First-principles data

trigonal Ta4Nb5 (#164), at the lattice parameters of Ta4W5 by GGA-PBEsol → phonon-limited resistivity at 300 K 15.0 μΩ cm